First-principles data

rhombohedral AlS (R3m) by rev-vdW-DF2 → theoretical minimum vertical gap between the valence and conduction bands 2.53 eV
Sr4CaO5 (R-3m) by PBE0 → theoretical minimum vertical gap between the valence and conduction bands 5.72 eV, mass density 4.76 g/cm³, energy relative to the most stable decomposition products 17 meV per atom
Li2MnSnO4 (Pc) by HSE → theoretical minimum vertical gap between the valence and conduction bands 2.52 eV, theoretical E_g (with SOC) 2.52 eV
orthorhombic Sc₃O₄Cl (Cmcm) by HSE → theoretical minimum vertical gap between the valence and conduction bands 6.27 eV